{"compound": "IrTaCa", "space_group": "No. 129", "method": "r2SCAN", "resistivity at 300 K [μΩ cm]": 16.7}
{"compound": "InAl4Sb5", "space_group": "I-4m2", "system": "-0.8% biaxial strain in the (001) plane", "method": "r2SCAN", "remark": "without LO-TO splitting", "top optical phonon [cm⁻¹]": 339}
{"compound": "ZnAu2SiS4", "space_group": "No. 31", "system": "under biaxial strain of -3.6% in the (001) plane", "method": "HSE06", "remark": "without LO-TO splitting", "top optical phonon [cm⁻¹]": 531}
{"compound": "1T-TiTe2", "system": "sheared by +1.5% between the [1-100] and [11-20] axes", "method": "r2SCAN+D3(BJ)", "remark": "without LO-TO splitting", "top optical phonon [cm⁻¹]": 274}